First-principles data

4H-SiC in P63mc, Cu on Si's site, 4H polytype, charge -2, spin 1/2, on the hexagonal site of Si, about Cs symmetry, nucleus: C with 4 Si at 1.88 to 1.90 Å, 4.76 Å from the atom with the most spin, mean of 4 alike | r2SCAN on HSE06 geometries (remark: in a test radical the isotropic part was over 25% off the all-electron value) | isotropic ¹³C hyperfine coupling constant: 3.95 MHz | b(¹³C) (where A∥ = a + 2b): 1.16 MHz
diamond (C), (N_C–V_C) defect complex, charge -1, spin 1, about C3v symmetry, nucleus: C with 4 C at 1.49 to 1.55 Å, 1.49 Å from the atom with the most spin, mean of 3 alike | r2SCAN on HSE06 geometries (remark: in a test radical the isotropic part was over 25% off the all-electron value) | isotropic ¹³C hyperfine coupling constant: -10.6 MHz | b(¹³C) (where A∥ = a + 2b): 0.67 MHz